Computed values

Task: estimate the DFT (r2SCAN) result for Sr2ZnS3 (Pnma).
Answer: mean on site force constant (Sr) 75 N/m, mean on site force constant (Zn) 102 N/m and mean on site force constant (S) 98 N/m

Task: estimate the DFT (r2SCAN) result for Ca2La3Sb3O14 (R-3m).
Answer: mean on site force constant (Ca) 146 N/m, mean on site force constant (La) 198 N/m, mean on site force constant (Sb) 549 N/m and mean on site force constant (O) 193 N/m

Task: estimate the DFT (r2SCAN) result for YPd (Cmcm).
Answer: mean on site force constant (Y) 90 N/m and mean on site force constant (Pd) 68 N/m

Q: What does DFT (r2SCAN) give for MgS2O7 (P-1, #2)?
A: The mean on site force constant (Mg) is 159 N/m, the mean on site force constant (S) is 1298 N/m and the mean on site force constant (O) is 410 N/m.

Task: estimate the r2SCAN+rVV10 result for LiNaTe (Pnma, #62).
Answer: mean on site force constant (Na) 27 N/m, mean on site force constant (Li) 36 N/m and mean on site force constant (Te) 63 N/m

Q: What does DFT (r2SCAN) give for YAuGeS3 (Pnma)?
A: The mean on site force constant (Y) is 121 N/m, the mean on site force constant (Au) is 109 N/m, the mean on site force constant (Ge) is 81 N/m and the mean on site force constant (S) is 117 N/m.

Task: estimate the DFT (r2SCAN) result for VLaGe3 (P6_3/mmc, #194).
Answer: mean on site force constant (La) 109 N/m, mean on site force constant (V) 150 N/m and mean on site force constant (Ge) 130 N/m

Task: estimate the DFT (r2SCAN) result for SnCaN2 (R-3m, #166).
Answer: mean on site force constant (Ca) 142 N/m, mean on site force constant (Sn) 260 N/m and mean on site force constant (N) 179 N/m

Task: estimate the r2SCAN+rVV10 result for AlGaSrTe4 (P4/nbm, #125).
Answer: mean on site force constant (Sr) 44 N/m, mean on site force constant (Ga) 128 N/m, mean on site force constant (Al) 131 N/m and mean on site force constant (Te) 97 N/m

Q: What does DFT (r2SCAN) give for PtAgSbO6 (P-31c, #163)?
A: The mean on site force constant (Ag) is 144 N/m, the mean on site force constant (Pt) is 691 N/m, the mean on site force constant (Sb) is 453 N/m and the mean on site force constant (O) is 214 N/m.

Q: What does r2SCAN+U give for TiCoLa2O6 (P2_1/c, #14)?
A: The mean on site force constant (La) is 177 N/m, the mean on site force constant (Co) is 177 N/m, the mean on site force constant (Ti) is 333 N/m and the mean on site force constant (O) is 161 N/m.

Task: estimate the DFT (r2SCAN) result for Ba5Nb3O3F20 (P63/m).
Answer: mean on site force constant (Ba) 97 N/m, mean on site force constant (Nb) 653 N/m, mean on site force constant (O) 266 N/m and mean on site force constant (F) 110 N/m

Task: estimate the DFT (r2SCAN) result for Ti5Si4 (P41212).
Answer: mean on site force constant (Ti) 188 N/m and mean on site force constant (Si) 192 N/m

Task: estimate the DFT (r2SCAN) result for Cs2NaCo(CN)6 (P21/c).
Answer: mean on site force constant (Cs) 19 N/m, mean on site force constant (Na) 49 N/m, mean on site force constant (Co) 597 N/m, mean on site force constant (C) 740 N/m and mean on site force constant (N) 625 N/m

Task: estimate the r2SCAN+rVV10 result for BeCd4Se5 (I-4, #82).
Answer: mean on site force constant (Cd) 91 N/m, mean on site force constant (Be) 103 N/m and mean on site force constant (Se) 127 N/m

Q: What does DFT (r2SCAN) give for Nb2TiZnO8 (P2, #3)?
A: The mean on site force constant (Zn) is 125 N/m, the mean on site force constant (Ti) is 305 N/m, the mean on site force constant (Nb) is 480 N/m and the mean on site force constant (O) is 215 N/m.